r²SCAN+D4 gives B<sub>2</sub>F<sub>7</sub>Ga (#1) a density of 2.75 g/cm³.

r²SCAN+rVV10 predicts that Na<sub>2</sub>S<sub>3</sub>Ti (#12) has a density of 2.74 g/cm³, an energy above competing phases of -45 meV/atom and a cohesive energy of 4.25 eV/atom.

DFT (r2SCAN) predicts that GaNbO<sub>6</sub>Pb<sub>2</sub> (#5) (spin-paired calculation) has a density of 8.73 g/cm³ and a cohesive energy of 5.24 eV/atom.

r²SCAN+rVV10 predicts that Cu<sub>3</sub>ITe (#4) has a density of 6.27 g/cm³, a cohesive energy of 3.28 eV/atom and a states at Fermi level of 0.019 per eV per atom.

r²SCAN+rVV10 gives Pb2Os(CN)6 (P-3) a density of 5.09 g/cm³, an energy above competing phases of 147 meV/atom and a cohesive energy of 5.86 eV/atom.

r²SCAN+rVV10 gives In<sub>4</sub>Rb (#139) a density of 5.99 g/cm³, an energy above competing phases of -40 meV/atom, a cohesive energy of 2.52 eV/atom and a states at Fermi level of 0.26 per eV per atom.

DFT (r2SCAN) gives Ta3Fe2OsSb3 (I-4m2) a density of 12.31 g/cm³, an energy above competing phases of 20 meV/atom and a cohesive energy of 5.66 eV/atom.

r²SCAN+rVV10 gives lead bismuth oxyiodide (PbBiO<sub>2</sub>I) (#107) a density of 8.65 g/cm³, an energy above competing phases of 15 meV/atom and a cohesive energy of 3.81 eV/atom.

DFT (r2SCAN) gives RbS<sub>4</sub>ScZn<sub>2</sub> (#164) a density of 3.67 g/cm³, an energy above competing phases of 44 meV/atom and a cohesive energy of 3.90 eV/atom.

DFT (PBEsol) gives Al<sub>5</sub>LiNi (#123) a density of 3.10 g/cm³ and a states at Fermi level of 0.32 per eV per atom.

DFT (r2SCAN) gives CaP<sub>2</sub>Se<sub>6</sub>Sn (#1) a density of 4.46 g/cm³ and a cohesive energy of 3.39 eV/atom.

DFT (r2SCAN) predicts that indium monofluoride (InF) (#57) has a density of 5.58 g/cm³, an energy above competing phases of 30 meV/atom and a cohesive energy of 3.48 eV/atom.